Simulation summary

At the PET-OMat-S (machine-learned potential) level, In3 Te4 [C2/m, #12] shows a shear modulus (Hill average) of 5.81 GPa, a Young's modulus (Hill average) of 16.10 GPa, a Poisson's ratio (Hill average) of 0.385, a longitudinal speed of sound in a polycrystal of 2.260 km/s, a transverse speed of sound in a polycrystal of 0.979 km/s and an elastic Debye temperature of 102.2 K.
According to PET-OMAD-S (machine-learned potential), Cd1 P2 Rb2 Sr1 [P-4m2, #115] has a shear modulus (Hill average) of 13.08 GPa, a Young's modulus (Hill average) of 33.46 GPa, an elastic constant C11 of 44.64 GPa, an elastic constant C12 of 19.50 GPa, an elastic constant C13 of 15.02 GPa and an elastic constant C33 of 39.90 GPa.